At the HSE06 level, a (11$\bar{2}$0) thin film of MgZn$_2$P$_2$ (about 8 Å thick, orientation given in the ordered crystal's axes, with beryllium in place of the outermost zinc) shows a calculated min. direct gap of 1.915 eV.
According to PBEsol, a neutral Ar interstitial defect in Ti$_8$PdSi$_2$Sb$_4$ in C2, no. 5 (30-atom host supercell, chemical potentials taken from the elemental phases) (remark: doubtful: it relaxed to a cell whose proportions differ from the given one's by over 8%) has a defect formation energy of 5.06 eV.
At the HSE06 level, a neutral P-site vacancy (next to 1 Hf and 8 Ti) in HfTi$_3$P$_2$ in I4mm, no. 107 (30-atom host supercell, chemical potentials taken from the elemental phases) (remark: doubtful: it includes the strain energy of another functional's geometry) shows a defect formation energy of 5.33 eV.
According to r2SCAN+rVV10, a neutral Sn vacancy in Pb2SnBr6 in R-3m (36-atom cell) has a calculated maximum gap around the Fermi energy of 1.379 eV and a calculated energy of the lowest unoccupied state relative to the highest occupied state of 1.379 eV.
According to HSE06, BaLaNi$_2$As$_2$(11$\bar{2}$0) in P$\bar{3}$m1, no. 164 (8.2 Å slab) (remark: doubtful: it includes the strain energy of another functional's geometry) has a surface energy per unit area of 1.05 J/m2.
According to HSE06, the (001) face of CsI$_2$Br (cesium diiodobromide) in Pnma, no. 62 (14.5 Å slab) has a mean nearest-neighbour distance of 3.033 Å, a separation of the film's two opposite outermost atomic planes of 14.86 Å and a smallest interatomic separation of 2.754 Å.
At the optB88-vdW level, Zr$_2$FeSi$_2$ in P4/mbm, no. 127 (remark: doubtful: it includes the strain energy of another functional's geometry) shows an E$_f$ of -0.69 eV/atom.
At the PBEsol level, a Se atom occupying a Te lattice site in PdTe$_2$O$_5$ in C2/c, no. 15 (1 in every 8 substituted) (remark: doubtful: it relaxed to a cell whose proportions differ from the given one's by over 8%) shows a ΔE$_{sub}$ of 0.58 eV.